Simulation summary

crystal & symmetry & system & method & result \\
\hline
Mg6Rh5Au & Cmmm & - & r2SCAN & ε2 at 3 eV excluding the intraband (Drude) term 7.9; ε2 at 5 eV excluding the intraband (Drude) term 5.3 \\
CsTlI2 (cesium thallium iodide) & P4/mmm & - & r2SCAN+rVV10 & volume 41 Å³ per atom \\
CaAgAs (calcium silver arsenide) & P4/nmm & - & r2SCAN shifted to the HSE06 gap & calculated onset energy in excess of the band gap Eg 0.05 eV; direct absorption onset at α = 10 μm⁻¹ 2.01 eV; absorption coefficient at 589 nm from direct transitions 11 per μm; ideal solar conversion efficiency of a 0.5 micron thick PV cell without phonon-assisted absorption 6.9 % \\
intermetallic SrGa2Al6 & P4/mmm & - & r2SCAN & density of states at the Fermi energy 0.37 per eV per atom \\
C7H7Br2N & P21/c & - & r2SCAN+rVV10 & m*h (∥ [101]) 1.9 m₀; hole effective mass along b 9.6 m₀; effective hole mass 13° away from the [10−1] direction 24 m₀ \\
intermetallic Gd5Ga3 & P4/ncc & - & r2SCAN & L* value 75; a* 1; b* value 5; C* 5 \\
ordered BaGa1.5Al2.5 & P-4m2 & - & r2SCAN & G-modulus 38.3 GPa; tensile modulus 93.2 GPa; Poisson ratio (ν) 0.22; D_calc 4.47 g/cm^3; B 54.8 GPa; Ranganathan–Ostoja-Starzewski anisotropy index 0.05 \\
AgZn5 & Amm2 & - & r2SCAN & ε2 at 0.5 eV excluding the intraband (Drude) term 79; ε2 at 0.75 eV excluding the intraband (Drude) term 38; ε2 at 1 eV excluding the intraband (Drude) term 18; ε2 at 1.25 eV excluding the intraband (Drude) term 22; ε2 at 1.5 eV excluding the intraband (Drude) term 36; ε2 at 2 eV excluding the intraband (Drude) term 38 \\
intermetallic Pd8In2Sn & C2/m & - & r2SCAN & Pd 4d PDOS per atom integrated over occupied states 9.4; DOS-weighted average of E − EF over occupied Pd 4d states -2.78 eV; In 5s PDOS per atom integrated over occupied states 1.1; DOS-weighted average of E − EF over occupied In 5s states -6.46 eV; In 5p PDOS per atom integrated over occupied states 2.0; DOS-weighted average of E − EF over occupied In 5p states -3.74 eV \\
Ti4FeRh5 & P4/mmm & - & r2SCAN & density of states at the Fermi energy 0.86 per eV per atom \\
Ba2Zn5Si3 (barium zinc silicide) & P4mm & - & r2SCAN & shortest Si–Si distance 2.50 Å; dNN(Zn–Si) 2.59 Å; dNN(Ba–Si) 3.35 Å \\
CaPtSi2 (calcium platinum silicide) & Cmcm & - & r2SCAN & E_f -0.8 eV atom⁻¹ \\
intermetallic TiNiPtGa & I-4m2 & - & r2SCAN & log-log slope of magnetic moment versus volume 0.36; B 192 GPa \\
Ca1 Cl9 Cs3 Ge2 & P-3m1 & - & r2SCAN+rVV10 & electron effective mass 0.70 m₀ \\
intermetallic Ni4Rh3Ir & C2/m & - & r2SCAN & volume 12 Å³ per atom \\
Sr3Zn4Al4 & I-43m & - & r2SCAN & volume 23 Å³ per atom \\
C14H22I2N2O4PtS2 & P-1 & - & r2SCAN+rVV10 & average net Bader charge per N atom -1.28 e; average net Bader charge per H atom 0.14 e; average net Bader charge per Pt atom 0.38 e; average net Bader charge per C atom 0.17 e; average net Bader charge per O atom -1.29 e; average net Bader charge per S atom 1.24 e \\
Cs6HgCl8 (cesium mercury chloride) & R-3 & - & r2SCAN+rVV10 & electron density-of-states effective mass 2.5 m₀; NC (300 K) 1e+20 per cm³; energy difference between the first and second conduction bands 2.06 eV; hole DOS effective mass 27 m₀; effective density of states at the valence band edge at room temperature 3.6e+21 per cm³; valence-band separation Ev1 − Ev2 0.00 eV \\
HfNi9Ge2 (hafnium nickel germanide) & P4/mmm & - & r2SCAN & calculated E_gap with SO coupling 0.00 eV \\
Br2 F16 Sb3 & C2/c & antimony-121 Mössbauer spectra & r2SCAN+rVV10 & site-averaged isomer shift δIS (rel. to InSb) 9.45 mm/s \\
intermetallic V14WAl & Cmmm & - & r2SCAN & magnetization M 0.0 Bohr magnetons per atom \\
PbMnSn2Cl8 & P-1 & - & r2SCAN+U+rVV10 & electron effective mass 1.60 m₀ \\
BiCuNiSe3 (bismuth copper nickel selenide) & P212121 & - & r2SCAN & modulus of the copper nuclear quadrupole coupling e²Qq/h 13.9 MHz; frequency of the uppermost Cu NQR line 6.97 MHz; zz component of the Ni electric-field-gradient tensor in its principal axis system -7.34 ×10²¹ V/m²; nickel electric field gradient (EFG) asymmetry parameter 0.31; modulus of the nickel nuclear quadrupole coupling e²Qq/h 28.8 MHz; frequency of the uppermost Ni NQR line 14.6 MHz \\
intermetallic Y3NiIn2Ga3 & P-62m & - & r2SCAN & absorption cross section per unit volume of a small sphere in water from 400 to 700 nm 13 μm²/μm³; absorption cross section per unit volume of a small sphere in water from 700 to 1350 nm 4.6 μm²/μm³ \\
WRh6Pt2 & C2/m & - & r2SCAN & density of states at the Fermi energy 0.97 per eV per atom \\
CeGdGa2I2 (cerium gadolinium gallium iodide) & P3m1 & - & r2SCAN+rVV10 & volume 30 Å³ per atom \\
intermetallic ScCoSn & P4/nmm & - & r2SCAN & volume 19 Å³ per atom \\
La3 S6 Sb1 & Cmc21 & - & r2SCAN+rVV10 & electron effective mass 1.30 m₀ \\
intermetallic Rh2IrPt2 & Immm & - & r2SCAN & average net Bader charge per Rh atom 0.17 e; average net Bader charge per Ir atom -0.04 e; average net Bader charge per Pt atom -0.15 e \\
intermetallic Pd2PtAu & P4/mmm & - & r2SCAN & elastic constant C11 284 GPa; elastic constant C12 130 GPa; elastic constant C13 170 GPa; elastic constant C33 232 GPa; elastic constant C44 71.3 GPa; elastic constant C66 33.8 GPa \\
Sc4Cr2In3C3 (scandium chromium indium carbide) & C2/c & - & r2SCAN & DOS-weighted average of E − EF over occupied In 5p states -2.61 eV; C 2p PDOS per atom integrated over occupied states 3.4; DOS-weighted average of E − EF over occupied C 2p states -2.79 eV \\
La2 O13 P4 & C2/c & - & r2SCAN & La 5d PDOS per atom integrated over occupied states 1.0; centre of gravity of the occupied La 5d states with respect to the top of the valence band -3.41 eV; La 4f PDOS per atom integrated over occupied states 0.2; centre of gravity of the occupied La 4f states with respect to the top of the valence band -2.23 eV; P 3p PDOS per atom integrated over occupied states 1.1; centre of gravity of the occupied P 3p states with respect to the top of the valence band -5.48 eV \\